| Formula | Symmetry | Theory | Result |
|---|---|---|---|
| Ba2CuSi2O7 | C2/c | r2SCAN | electron effective mass me* along the a direction 8.9 m_0; electron effective mass along b 46 m_0 |
| orthorhombic HgH2SCl2 | Cmc21 | r2SCAN+rVV10 | electron effective mass along the c axis 0.46 m_0; electron effective mass along b 0.50 m_0; electron effective mass me* along the a direction 0.71 m_0 |
| rhombohedral Cd3GeBr8 | R-3m | r2SCAN+rVV10 | effective mass of electrons in the (001) plane 0.32 m_0; electron effective mass along the c axis 0.36 m_0 |
| orthorhombic SnMgRb2 | Cmcm | r2SCAN | electron effective mass along the c axis 0.19 m_0; electron effective mass me* along the a direction 0.29 m_0; electron effective mass along b 0.63 m_0 |
| monoclinic TcCaO4Br | C2/m | r2SCAN | electron effective mass at 3° from the a axis 3.6 m_0; electron effective mass along b 3.6 m_0; electron effective mass at 3° from the normal to the ab plane 31 m_0 |
| trigonal C8H5F3N2 | P32 | r2SCAN+rVV10 | electron effective mass along the c axis 2.5 m_0 |
| tetragonal CuSr2O2F2 | I4/mmm | r2SCAN | effective mass of electrons in the (001) plane 0.54 m_0 |
| hexagonal Nb4BaO11 | P6322 | r2SCAN | effective mass of electrons in the (001) plane 6.2 m_0; electron effective mass along the c axis 1.4 m_0 |